Compound  System  Method  Remark  Result
an adlayer of Me-amd on Al/Ru-terminated RuAl(110)  1.77 nm² cell, Me-amd: N,N'-dimethylacetamidinate  r²SCAN+rVV10//rev-vdW-DF2  not checked against measurements; a forced packing, past saturation; the slab's lower magnetic state isn't used  Ē_f per adsorbate (θ = 3.9 nm⁻², zero of energy: CH4(g), NH3(g), H2(g)) 3.93 eV
NiAl(100)-Al surface carrying an atomic O adlayer  A = 1.0 nm²  optB88-vdW//rev-vdW-DF2  not checked against measurements  integral formation energy per adsorbate at 1.0 nm⁻², referred to gaseous O2 -4.40 eV
an adlayer of atomic Ni on Al-terminated Ni2Al3(10-11)  1.21 nm² cell  rev-vdW-DF2  not checked against measurements  E_f per adsorbate at 0.8 nm⁻² (average, referenced to bulk Ni) -0.06 eV; E_f per adsorbate at 4.1 nm⁻² (average, referenced to bulk Ni) -0.19 eV; E_f per adsorbate at 6.6 nm⁻² (average, referenced to bulk Ni) -0.16 eV; E_f per adsorbate at 8.3 nm⁻² (average, referenced to bulk Ni) -0.16 eV; E_f per adsorbate at 10.8 nm⁻² (average, referenced to bulk Ni) -0.15 eV; E_f per adsorbate at 12.4 nm⁻² (average, referenced to bulk Ni) -0.15 eV
adlayer of dmap on Al/Cu-terminated η2-CuAl(001) (axes b < c < a)  1.48 nm² cell, dmap: 1-dimethylamino-2-propoxide  rev-vdW-DF2  not checked against measurements; lies above a mixture of thinner and denser layers in rev-vdW-DF2  integral formation energy per adsorbate at 3.4 nm⁻² coverage, vs. CH4(g), H2O(g), NH3(g) and H2(g) 2.91 eV
NH/θ-CuAl2(101) (Al/Cu-terminated)  A = 1.41 nm²  r²SCAN+rVV10//rev-vdW-DF2  not checked against measurements; the surface itself rearranges  mean energy of formation per adsorbate from NH3(g) and H2(g) at 10.7 per nm² -0.85 eV; mean energy of formation per adsorbate from NH3(g) and H2(g) at 12.8 per nm² -0.83 eV
HCOO on Rh(100)  A = 1.16 nm²  r²SCAN+rVV10//rev-vdW-DF2  a forced packing, past saturation  Ē_f per adsorbate (θ = 11.2 nm⁻², zero of energy: H2O(g), CH4(g), H2(g)) 2.33 eV; Ē_f per adsorbate (θ = 12.0 nm⁻², zero of energy: H2O(g), CH4(g), H2(g)) 2.59 eV
Ir(100) surface with a cyclopentadienyl adlayer  A = 1.86 nm²  rev-vdW-DF2  not checked against measurements; a forced packing, past saturation  mean energy of formation per adsorbate from CH4(g) and H2(g) at 3.8 per nm² 4.00 eV; mean energy of formation per adsorbate from CH4(g) and H2(g) at 4.3 per nm² 4.51 eV; mean energy of formation per adsorbate from CH4(g) and H2(g) at 4.8 per nm² 4.96 eV